DFT results

PdAs₂Se₂ [R3̄m, rhombohedral] (spin-orbit: if heavy) was studied in DFT-r2SCAN, where its Allen-Dynes logarithmic average frequency ωln (r2SCAN, any SOC correction included) equals 11.5 meV, its clean-limit λL (r2SCAN, SOC-corrected where applicable) equals 81 nm, its ξ_clean (r²SCAN, incl. spin-orbit coupling correction, if any) equals 346 nm, its superconducting gap variation across the Fermi surface (r2SCAN, SOC-corrected where applicable) equals 42 % and its λ × mean-squared phonon energy from r2SCAN (SOC correction included, if any) equals 124 meV².
TlNbO₂F₂ [Cc, monoclinic] was studied in r²SCAN+rVV10, where its crystal density equals 6.05 g/cm³, its energy above the convex hull of competing phases equals 25 meV/atom and its E_coh equals 5.48 eV atom⁻¹.
BaY₂S₄ [Pnma, orthorhombic] was studied in DFT-r2SCAN, where its average volume per atom equals 25.8 Å3/atom.
Measurements on Cu3Al (bcc, Im-3m) find a Young's modulus of 81.4 GPa (polycrystal, 873 K). β1-Cu₃Al was studied in DFT-r2SCAN, where its shear modulus of elasticity equals 43 GPa and its modulus of elasticity in tension equals 118 GPa.